TPSSh gives Sc<sub>2</sub>Te<sub>3</sub> in R-3c a theoretical band gap of 0.99 eV.

In the lab, unstrained NiSi (Pnma) shows a band gap of 0 eV (metallic, no gap). HSE06 predicts that NiSi in Pmmn (with the lattice vectors of NiAl) has a theoretical band gap of 0.00 eV.

HSE06 predicts that ordered Cd<sub>0.75</sub>Hg<sub>0.25</sub>Se in R3m has a theoretical band gap of 0.87 eV.

HSE06 predicts that PtB in P4/nmm has a theoretical band gap of 0.00 eV.

evGW@r2SCAN predicts that ScSeF in C2/m (biaxially strained by +0.75% in the (001) plane) has a theoretical band gap of 4.08 eV.

MS-B86bl predicts that SrMgO2 in P4/mmm has a theoretical band gap of 2.18 eV.

PBEsol gives Hf<sub>6</sub>CO<sub>2</sub> in P-31m a theoretical band gap of 0.00 eV.

LDA gives Hf<sub>2</sub>TiCN<sub>2</sub> in I4/mmm a theoretical band gap of 0.00 eV.

rSCAN gives SrTiPt<sub>2</sub>In in I-4m2 a theoretical band gap of 0.00 eV.

GW (G0W0@HSE06) predicts that MgCdZn2S4 in P-42m has a theoretical band gap of 3.71 eV.

LDA gives NbIr<sub>3</sub> in Pm-3m (+3% strain applied along the [110] axis) a theoretical band gap of 0.00 eV.

In the lab, InAs0.4Sb0.6 (alloy, F-43m) shows an optical gap of 0.1 eV (298 K, approximate composition of gap minimum; may be raised by Moss-Burstein shift, optical absorption). MVS predicts that ordered InAs<sub>0.4</sub>Sb<sub>0.6</sub> in R-3m has a theoretical band gap of 0.00 eV.